crystal, space group, case, method, "band gap (+) or band overlap (−) of the band structure used, in HSE06 with SOC [eV]"
triclinic Pb5Bi4Sn2Te11Se2, "P-1, no. 2", "temperature: 600, bands: hse06, doping: 19", r2SCAN's bands fitted to HSE06's (with spin-orbit coupling), 0.30
Sn4TeSe7, R3m, "temperature: 900, bands: hse06, doping: 19", r2SCAN's bands fitted to HSE06's (with spin-orbit coupling), 0.47
orthorhombic barium strontium lead telluride Ba2SrPbTe4, "Pmma, no. 51", "temperature: 600, bands: hse06, doping: 21", r2SCAN's bands fitted to HSE06's (with spin-orbit coupling), 1.71
monoclinic indium sulfide In3S2, "C2/m, no. 12", "temperature: 900, bands: hse06, doping: 19", r2SCAN's bands fitted to HSE06's (with spin-orbit coupling), 1.02
hexagonal lutetium bismuthide, "P-6m2, no. 187", -, r2SCAN's bands fitted to HSE06's (with spin-orbit coupling), -0.22
K2Sb4S7, C2/c, -, r2SCAN's bands fitted to HSE06's (with spin-orbit coupling), 2.06
trigonal Pb2GeTeSe2, "P3m1, no. 156", "temperature: 600, bands: hse06, doping: 19", r2SCAN's bands fitted to HSE06's (with spin-orbit coupling), 0.50
rock-salt lanthanum nitride, -, "temperature: 600, bands: hse06, doping: 19", r2SCAN's bands fitted to HSE06's (with spin-orbit coupling), 0.65